Calculated properties

perovskite KTaO3, Rh_Ta, substitution level 1/8 / optB86b-vdW / net spin magnetisation per cell 1.999 Bohr magnetons / maximum site-projected spin moment 0.896 Bohr magnetons
Sr2Ni3AuSb4 in C222, Si substituting for Sb (site 1 of 3), 1 in 12 / r2SCAN+SOC / density of states within about 0.4 eV of the Fermi energy 0.486 states/eV per atom
benitoite-type BaSi4O9, Ga_Si (6-fold site), substitution level 1/8 / PBEsol / substitution energy 4.93 eV
IrPdGe2 in Pmn2_1, No. 31, (010) slab, 11.1 Å thick film / optB88-vdW (remark: doubtful: it includes the strain energy of another functional's geometry) / surface energy γ 1.83 J/m²
SrMn2C2 in I4/mmm, No. 139, (100) slab, 5.3 Å thick film / optPBE-vdW / WF 3.92 eV
Ca2CrNbO6 in P21/c / PBEsol (remark: not the ground state) / net spin moment 0.30 Bohr magnetons per atom
ZrPdAg in P6_3/mmc, No. 194, (11-20) slab, 9.4 Å thick film / SCAN+rVV10 / density of states within about 0.2 eV of the Fermi energy 0.843 states/eV per atom
YPt4Ge in Pmma, (001) surface, 13.7 Å film / r2SCAN+SOC / computed bandgap 0.00 eV
Be3HgZn2Te6 in P3m1, No. 156 / HSE06 / computed maximum gap around the Fermi energy 1.537 eV / computed HOMO-LUMO energy gap ΔE_HL 1.537 eV
CoPd3Ni4 in I4/mmm, (100) surface, 3.7 Å film / PBEsol / WF 5.03 eV
Ti2VO6 in P4_2/mnm, No. 136, neutral Ti_V, 36 atoms/cell / HSE06 (remark: doubtful) / computed maximum gap around the Fermi energy 2.230 eV
YTi2Co3 in P4/mmm, No. 123, Hf_Ti, substitution level 1/8 / r2SCAN (remark: doubtful: the cells may be in different spin or electronic states, so their differences needn't come from the stated change) / substitution energy -2.37 eV
Au3Ag2In in Pmmn, No. 59, neutral V_Ag, 24 atoms/cell / rMS-RPBEl / density of states within about 0.4 eV of the Fermi energy 0.281 states/eV per atom
SrAgO2 in C2/m, (110) surface, 14.3 Å film / r2SCAN / average nearest-neighbor distance 2.142 angstrom / distance between the top and bottom atomic planes of the slab 13.43 angstrom / separation of the closest pair of atoms 1.957 angstrom
Ge2SbSe3 in P2_1/m, No. 11 / r2SCAN+rVV10 / volume per atom 25.9 Å³ per atom
MgZrAu6 in C2/m, No. 12, Ta_Zr, substitution level 1/4 / r2SCAN+SOC / density of states within about 0.4 eV of the Fermi energy 0.340 states/eV per atom
ZrSnS3Se in Cm, No. 8, two-dimensional (2D) nanosheet, 1L / HSE06+D3 / computed bandgap 0.93 eV
MgNi4Ga3 in R-3m, No. 166 / HISS / computed bandgap 0.00 eV
IrNiGe2Si2 in R-3m, As substituting for Ge, 1 in 8 / HISS / density of states within about 0.4 eV of the Fermi energy 0.176 states/eV per atom
Co2NiCuAl4 in Amm2, No. 38, neutral V_Cu, pure-element reservoirs, 32-atom supercell / TM (remark: doubtful: it includes the strain energy of another functional's geometry) / defect formation enthalpy ΔH_f 0.38 eV
HfTiCu in P4/nmm, No. 129, (110) slab, 4.3 Å thick film / PBEsol / density of states within about 0.2 eV of the Fermi energy 1.663 states/eV per atom
Mg7In2 in P-31m, No. 162, (11-20) slab, 11.0 Å thick film / HSE06 (remark: doubtful) / density of states within about 0.2 eV of the Fermi energy 0.315 states/eV per atom
CaTiF6 in Fm-3m, No. 225, (001) slab, 4.1 Å thick film / LDA / surface energy γ 0.48 J/m²
Ca2PbBr6 in P-31m, No. 162, (10-10) slab, 6.3 Å thick film / PBEsol / ionization potential (IP) 6.13 eV